Simulation summary

crystal; symmetry; system; method; remark; total magnetic moment per atom [μB/atom]; experimental value
cubic FeAl (iron monoaluminide); Pm-3m, No. 221; -; GGA-PBEsol; -; 0.36; -
Fe2Co2PtNi; Amm2; -; GGA-PBE; -; 1.63; -
fcc cobalt (110) surface; -; 5.0 Å slab; r2SCAN+rVV10; -; 1.89; -
Mn2PdNi; -; (110) film, about 8 Å thick (on the ordered crystal's own axes), with V for the outermost Mn; GGA-PBEsol; -; 1.50; -
monoclinic CoNi4 (001) surface; C2/m, No. 12; 5.2 Å slab; GGA-PBEsol; -; 0.90; -
rhombohedral Co2NiV; R-3m, No. 166; -; DFT-LDA; -; 0.00; -
orthorhombic FeNi2Pt (110) surface; Pmmm, No. 47; 4.2 Å slab; GGA-PBEsol; -; 1.21; -
CoTe2 (cobalt ditelluride); -; (010) slab, ~9 Å thick; GGA-PBE; -; 0.02; -
tetragonal Ca2HfO6Ru; I4/m, No. 87; -; GGA-PBE; -; 0.20; -
Fe2CoNi; Pmmm; (110) surface, 3.9 Å film; DFT-LDA; -; 1.86; -
B2 CoHf (110) surface; Pm-3m, No. 221; 13.2 Å slab; GGA-PBE; not the ground state; 0.24; -
Cu3Au-type MnPt3; -; -; RPBE; -; 1.08; saturation moment per atom = 1.03 μB (Cu3Au type, 77 K)
InGaO3; -; (100) film, about 13 Å thick (on the ordered crystal's own axes), with Gd for the outermost In; r2SCAN meta-GGA; -; 0.70; -
tetragonal O4TiV (100) surface; I-4m2, No. 119; 5.7 Å slab; r2SCAN meta-GGA; -; 0.17; -
orthorhombic BiFeO6PbZr; Imm2, No. 44; -; r2SCAN meta-GGA; -; 0.50; -
BeCoNiGe; F-43m; (110) surface, 3.9 Å film; GGA-PBE; -; 0.00; -
tetragonal Fe2B; I4/mcm; (101) surface, 6.4 Å film; GGA-PBE; -; 1.46; -
orthorhombic Mn2S3Sc; Immm, No. 71; -; GGA-PBEsol; -; 1.47; -
HfTaCrN3; Imm2; (010) surface, 8.7 Å film; GGA-PBEsol; -; 0.28; -
tetragonal NbO4Ti (100) surface; I-4m2, No. 119; 5.9 Å slab; GGA-PBE; -; 0.03; -
CdI2-type iron(II) bromide; -; atomically thin sheet, thickness of 4 layers; rVV10; -; 1.33; -
FePt2Ni; R3m; -; revPBE; -; 1.01; -
Rh; -; (110) film, about 13 Å thick, with Ni for the outermost Rh; GGA-PBE; -; 0.00; -
monoclinic O8TiVW2; Cm, No. 8; -; HSE06 hybrid DFT; -; 0.12; -